First-principles data

Formula  Space group  Case  Method  Remark  Result
ScZnAlC2  P-4m2  at 12 gigapascals  PBEsol  without LO-TO splitting  top zone-centre optical mode 619 cm-1
MnMo3P4  P-6m2  at 5 GPa  PBEsol  -  DOS near EF (about ±0.2 eV) 0.477 states/eV per atom; maximum spin magnetic moment on a single atom 0.004 μB